*SiHOH → *OH + *SiH on the Si-terminated (110) facet of Mo5Si3 / RPBE//rev-vdW-DF2 / reaction barrier measured from the adsorbed reactant 0.96 eV
gas-phase dissociation GeCl2(NHMe2)⁺ → GeCl2⁺ + HNMe2 / ωB97M-V//ωB97X-D3(BJ) (remark: not checked against measurements) / dissociation energy D_0 2.90 eV
amorphous In-Ga-Zn oxide (In:Ga:Zn = 2:3:1), O atom (bonded to 2 In and 1 Zn; 3.57 Å from the defect) at an O vacancy holding one H (charge +1; as H on metal; the missing O was bonded to 2 In and 1 Ga; nearest metals Ga at 1.7 Å, In at 2.1 Å, In at 3.3 Å, In at 3.5 Å and Ga at 3.6 Å) / DFT-r2SCAN (remark: such values missed their lab check; a learned potential made the glass) / ¹⁷O quadrupolar coupling constant C_Q 3.92 MHz / quadrupolar asymmetry parameter ηQ 0.24
adlayer of MoCp on Si-terminated Mo3Si(110), 1.35 nm² of surface per periodic cell / optB88-vdW//rev-vdW-DF2 (remark: not checked against measurements; at best metastable in rev-vdW-DF2; a forced packing, past saturation) / average formation energy per adsorbed species at 5.9 per square nanometre, referred to solid molybdenum and the gases CH4 and H2 6.85 eV
uncovered monoclinic HfO2 (-111), ligand transfer O* + COF2 → O-COF* + F*, which hands F to a top Hf atom (originally bonded to 6 O), simulation cell with a 1.31 nm² cross-section parallel to the surface / r2SCAN+rVV10 (remark: not checked against measurements; no saddle was found; the barrier from the intact adsorbed state is unknown) / forward activation energy, relative to the initial state (IS) 0.00 eV
diamond cubic Si (space group Fd-3m), substitutional C atom paired with a substitutional As atom, total magnetic moment 1 μB for q = 0 and 0 μB for q = -1 / HISS (remark: the pair isn't bound at some charges; from an extrapolated curve; such barriers missed their lab check, and real ones can be far lower) / classical hole-capture energy barrier from the crossing of the configuration-coordinate curves, initial charge -1 2.28 eV
a-InGaZnO4 at a low density of 4.75 g/cm³, O atom (bonded to 1 In, 1 Ga and 2 Zn; 3.60 Å from the defect) at interstitial H (charge +1; as a hydroxyl; nearest metals In at 2.5 Å, In at 2.6 Å, In at 2.7 Å, Zn at 2.9 Å and Ga at 3.2 Å) / HSE06 on r2SCAN geometries (remark: such values missed their lab check; a learned potential made the glass) / ¹⁷O quadrupolar coupling constant C_Q 3.41 MHz
Ni adatom on free-standing 1L 1H-TaS2 with one top-face S atom exchanged for O, TS for passing through the sheet / rev-vdW-DF2 / structural deformation energy of the sheet 3.51 eV